DFT results

When SrMgSn [Pnma, no. 62] is calculated with r²SCAN, the interband contribution to ε2 at 0.5 eV is 1.7, the interband contribution to ε2 at 0.75 eV is 1.2, the interband contribution to ε2 at 1 eV is 1.3, the interband contribution to ε2 at 1.25 eV is 4.1, the interband contribution to ε2 at 1.5 eV is 15 and the interband contribution to ε2 at 2 eV is 26.
When Y2NiPt [Pmn21, no. 31] is calculated with r²SCAN, the interband contribution to ε2 at 0.5 eV is 35, the interband contribution to ε2 at 0.75 eV is 47, the interband contribution to ε2 at 1 eV is 36, the interband contribution to ε2 at 1.25 eV is 29, the interband contribution to ε2 at 1.5 eV is 26 and the interband contribution to ε2 at 2 eV is 20.
We ran r²SCAN on PdAuAl [P-1, no. 2] and found that its interband contribution to ε2 at 3 eV is 10 and its interband contribution to ε2 at 5 eV is 6.3.
We ran r²SCAN on ZrAu6In [C2/m, no. 12] and found that its interband contribution to ε2 at 3 eV is 16 and its interband contribution to ε2 at 5 eV is 7.1.
We ran r²SCAN on La12Rh6In [Im-3, no. 204] and found that its interband contribution to ε2 at 0.5 eV is 55, its interband contribution to ε2 at 0.75 eV is 45, its interband contribution to ε2 at 1 eV is 46, its interband contribution to ε2 at 1.25 eV is 37, its interband contribution to ε2 at 1.5 eV is 26 and its interband contribution to ε2 at 2 eV is 18.
We ran r²SCAN on CuAl [P-6m2, no. 187] and found that its interband contribution to ε2 at 0.5 eV is 12, its interband contribution to ε2 at 0.75 eV is 35, its interband contribution to ε2 at 1 eV is 55, its interband contribution to ε2 at 1.25 eV is 52, its interband contribution to ε2 at 1.5 eV is 44 and its interband contribution to ε2 at 2 eV is 35.
We ran r2SCAN+U on Cu3MgFe4O12 [Im-3, no. 204] and found that its interband contribution to ε2 at 3 eV is 6.9 and its interband contribution to ε2 at 5 eV is 3.5.
We ran r²SCAN on CaAg4Au8 [I4/mmm, no. 139] and found that its interband contribution to ε2 at 3 eV is 6.6 and its interband contribution to ε2 at 5 eV is 4.8.
We ran r2SCAN+rVV10 on AuGaTe4 [C2/m, no. 12] and found that its interband contribution to ε2 at 3 eV is 9.4 and its interband contribution to ε2 at 5 eV is 6.9.
We ran r²SCAN on La2Rh2Ga [Cmce, no. 64] and found that its interband contribution to ε2 at 3 eV is 16 and its interband contribution to ε2 at 5 eV is 7.2.
We ran r2SCAN+U on Ba2NiRuO6 [Fm-3m, no. 225] and found that its interband contribution to ε2 at 0.5 eV is 1.2, its interband contribution to ε2 at 0.75 eV is 0.23, its interband contribution to ε2 at 1 eV is 0.74, its interband contribution to ε2 at 1.25 eV is 1.3, its interband contribution to ε2 at 1.5 eV is 1.7 and its interband contribution to ε2 at 2 eV is 5.9.
We ran r²SCAN on Sr2Ir2GaSn3 [Cm, no. 8] and found that its interband contribution to ε2 at 3 eV is 11 and its interband contribution to ε2 at 5 eV is 6.4.